Computed values

crystal & symmetry & case & theory & remark & result \\
\hline
Ta1 Ti1 W2 & F-43m, No. 216 & - & r2SCAN meta-GGA & - & a-axis length 6.397 Å; theoretical density 15.14 g/cm^3; average nearest-neighbor distance 2.770 Å; minimum distance between any two atoms 2.770 Å \\
Cd1 Mg2 Se2 Te1 (100) & Cmc2$_{1}$, No. 36 & 6.5 Å film & HLE16 & - & ionisation energy 7.02 eV \\
N7 Nb2 Ta3 V2 & P3m1, No. 156 & - & HSE06 hybrid DFT & - & ΔH$_{f}$ -1.24 eV per atom \\
Hf3 N8 Sc4 Zr1 & R-3m, No. 166 & neutral antisite zirconium on the hafnium sublattice, 32-atom cell, from the pure elements & HSE06 hybrid DFT & doubtful: it includes the strain energy of another functional's geometry & E$_{f}$ -0.03 eV \\
As4 Ga2 Sr3 & C2/c, No. 15 & neutral vacant gallium site, 36-atom cell & HSE06 hybrid DFT & - & computed widest band gap in the vicinity of the Fermi level 0.566 eV; computed energy separation between the highest filled and lowest empty states 0.407 eV; total spin magnetic moment of the cell 1 μB; highest spin moment of any atom 0.338 μB \\
Ti3In & - & (001) film, about 10 Å thick ({10-10} on the underlying hexagonal axes), with Al for the outermost In & GGA-PBEsol & - & E$_{vac}$ − E$_{F}$ 4.04 eV \\
Co1 Mo1 Pt14 & P4/mmm, No. 123 & neutral antisite cobalt on the platinum sublattice (site 2 of 5), 32-atom cell & r2SCAN meta-GGA & - & average DOS within approximately ±0.4 eV of the Fermi level 1.014 states/eV per atom; spin polarisation of the electronic states near the Fermi level -4.65 %; total spin magnetic moment of the cell 10.52 μB; highest spin moment of any atom 2.348 μB \\
PtAu7 & Fm-3m & - & r2SCAN meta-GGA & - & a-axis length 8.194 Å \\
Pd2 S3 Se1 & P2$_{1}$, No. 4 & neutral vacant selenium site, 24-atom cell & rev-vdW-DF2 & - & computed energy separation between the highest filled and lowest empty states 0.109 eV \\
C2 Ca1 F6 O6 S2 & R-3, No. 148 & - & SevenNet-0+D3(BJ) (machine-learned potential) & - & atomic volume 15.4 Å3/atom \\
N1 O2 Ti6 & P-31m, No. 162 & neutral vacant oxygen site, 27-atom cell, from the pure elements & SCAN+rVV10 & doubtful: it includes the strain energy of another functional's geometry & E$_{f}$ 5.95 eV \\
Mn1 Ru2 Sb1 & Fm-3m, No. 225 & - & DFT-LDA & - & total magnetic moment per atom 1.00 μB per atom \\